Computed values

formula & space group & case & method & result \\
\hline
NbSe2 & P63/mmc & sheet, 4 layers & PBE+D3(BJ) & mean nearest-neighbor separation 2.594 Å; thickness between the outermost atoms 21.62 Å; average interlayer spacing 6.080 Å \\
WMoGe$_{2}$Si$_{2}$ & - & (100) film, ~8 Å thick, indexed on the ordered crystal's axes, outermost Ge replaced by Sn & GGA-PBE & mean nearest-neighbor separation 2.632 Å; thickness between the outermost atoms 7.956 Å; separation between a replacement atom and the closest atom in the rest of the thin film 3.068 Å \\
rhombohedral Bi$_{2}$Se$_{3}$ & R-3m & sheet, 3 ML & PBE+D3(BJ) & mean nearest-neighbor separation 2.903 Å; thickness between the outermost atoms 26.03 Å; average interlayer spacing 9.510 Å \\
MnNiTe2 & P-3m1 & (10-10) surface, 10.4 Å film & GGA-PBEsol & mean nearest-neighbor separation 2.601 Å; film thickness t from the outermost nuclear positions 9.193 Å; smallest interatomic separation 2.547 Å \\